DFT results

Q: What does DFT-r2SCAN give for NaLuS2 [R-3m]?
A: The quadrupole coupling size (Lu) is 217 MHz, the highest NQR line (Lu) is 46.5 MHz, the field gradient Vzz (S) is -0.11 ×10²¹ V/m², the field gradient's asymmetry (S) is 0.00, the quadrupole coupling size (S) is 0.184 MHz and the highest NQR line (S) is 0.092 MHz.

Q: What does DFT-r2SCAN give for double perovskite Ca<sub>2</sub>InTaO<sub>6</sub>?
A: The quadrupole coupling size (In) is 38.0 MHz, the highest NQR line (In) is 5.83 MHz, the field gradient Vzz (Ta) is 4.35 ×10²¹ V/m², the field gradient's asymmetry (Ta) is 0.94, the quadrupole coupling size (Ta) is 333 MHz and the highest NQR line (Ta) is 64.7 MHz.

Q: What does DFT-r2SCAN give for the Pd-Au-Ga compound Pd<sub>2</sub>AuGa<sub>2</sub> [P4/mbm, no. 127]?
A: The quadrupole coupling size (Ga) is 14.1 MHz and the highest NQR line (Ga) is 7.27 MHz.

Q: What does r²SCAN+rVV10 give for the copper indium titanium telluride CuInTiTe<sub>3</sub> [Cmcm, no. 63]?
A: The quadrupole coupling size (In) is 14.7 MHz, the highest NQR line (In) is 2.46 MHz, the field gradient Vzz (Ti) is -2.32 ×10²¹ V/m², the field gradient's asymmetry (Ti) is 0.58, the quadrupole coupling size (Ti) is 13.9 MHz and the highest NQR line (Ti) is 2.87 MHz.

Task: estimate the DFT-r2SCAN result for the Mg-In-Al compound Mg<sub>6</sub>In<sub>2</sub>Al [P-62m, no. 189].
Answer: quadrupole coupling size (Al) 6.92 MHz and highest NQR line (Al) 2.08 MHz

Q: What does DFT-r2SCAN give for Sr<sub>6</sub>N<sub>3</sub>H<sub>2</sub>Cl [P-3m1, no. 164]?
A: The quadrupole coupling size (Cl) is 4.14 MHz and the highest NQR line (Cl) is 2.07 MHz.

Task: estimate the r²SCAN+U result for NiTi<sub>2</sub>(PO<sub>4</sub>)<sub>3</sub> [R-3c, no. 167].
Answer: quadrupole coupling size (Ti) 25.8 MHz, highest NQR line (Ti) 5.53 MHz, field gradient Vzz (P) 1.21 ×10²¹ V/m² and field gradient's asymmetry (P) 0.43

Q: What does DFT-r2SCAN give for the scandium hafnium germanide ScHfGe [P4/nmm, no. 129]?
A: The quadrupole coupling size (Hf) is 204 MHz, the highest NQR line (Hf) is 43.8 MHz, the field gradient Vzz (Ge) is -2.12 ×10²¹ V/m², the field gradient's asymmetry (Ge) is 0.00, the quadrupole coupling size (Ge) is 10.0 MHz and the highest NQR line (Ge) is 1.67 MHz.